Calculated properties

According to N12, the (110) surface of HfPd2Ag (P4/mmm) (7.2 Å film) (remark: doubtful: it includes the strain energy of another functional's geometry) has a surface energy of 1.49 J/m².
At the LDA level, the (100) surface of NaLi2AgI4 (I-42m) (13.2 Å film) (remark: doubtful: it includes the strain energy of another functional's geometry) shows a surface energy of 0.41 J/m².